First-principles data

At the r2SCAN+rVV10 on r2SCAN geometries level, the recoil ejection of SiF from the surface of Si(100)-(2×1), with one H on each dimer atom, then modified (H replaced by F: 0.8 per nm²) (kick along the outward normal to the group SiF as a whole, which has 3 Si-Si bonds to the surface and whose Si lies 1.51 Å below the highest atom, 1.18 nm² cell at 0 K) (remark: the same calculation in r2SCAN missed its lab check on differences between elements' cohesive energies) shows a ΔE for removal of neutral SiF to infinity (all atoms frozen) of 6.58 eV.